Simulation summary

Compound & Space group & Functional & Rigidity modulus [GPa] & Modulus of elasticity [GPa] \\
\hline
Ni6CrO8 & Cmmm & r2SCAN+U+rVV10 & 101 & 257 \\